crystal; symmetry; functional; vibrational free energy (50 K) [meV/atom]; vibrational free energy (100 K) [meV/atom]; vibrational free energy (200 K) [meV/atom]; vibrational free energy (298 K) [meV/atom]; vibrational free energy (600 K) [meV/atom]; vibrational free energy (1000 K) [meV/atom]
γ-lithium thiophosphate; -; r2SCAN; 54; 51; 40; 20; -81; -271
Gd2Zr2O7; Fd-3m; r2SCAN; 59; 56; 44; 25; -74; -260
MgFeF6; P-1; r2SCAN+U; 56; 55; 44; 25; -71; -255
Cs3Y2Br9; R-3c; r2SCAN+rVV10; 14; 4; -31; -78; -267; -577
BaGa(BO3)F2; P6_3/m; r2SCAN; 78; 76; 65; 47; -43; -214
CoF2; Pa-3; r2SCAN+U; 50; 49; 38; 18; -81; -271
TlTmSe2; R-3m; r2SCAN+rVV10; 17; 9; -22; -64; -239; -531
magnesium pyrovanadate; P-1; r2SCAN; 76; 75; 68; 53; -26; -185
ordered Cd0.2Zn0.8O; I-4m2; r2SCAN; 56; 53; 41; 20; -81; -272
Rb2RhF6; P-3m1; r2SCAN; 42; 38; 20; -8; -134; -359
ZnNiSnO4; Imma; r2SCAN+U; 65; 64; 56; 41; -43; -210
wurtz-stannite Cu2HgSiSe4; -; r2SCAN; 28; 22; -2; -37; -186; -443
NiP; Pbca; r2SCAN; 47; 46; 35; 15; -87; -280
YBS3; P2_1/c; r2SCAN; 57; 55; 42; 21; -83; -275
Ba2NiTe4O10Cl2; P-1; r2SCAN+U; 53; 50; 35; 12; -99; -302
Sr2CaTe3; P-3m1; r2SCAN+rVV10; 19; 12; -16; -55; -222; -502